Calculated properties

Formula	System	Method	Remark	Largest of the three pseudocubic cell lengths [Å]
tetragonal (P42/nmc) Hf0.5Zr0.5O2 with S on 6.25% of the anion sites	stress-free, one quasi-random Hf16Zr16O60S4 cell	LDA	not checked against measurements; the tetragonal cell is distorted, and is tetragonal only on average	5.196